DFT results

Heusler MnPd2Ge by RPA@PBEsol (remark: doubtful: it includes the strain energy of another functional's geometry) → formation energy -0.44 eV per atom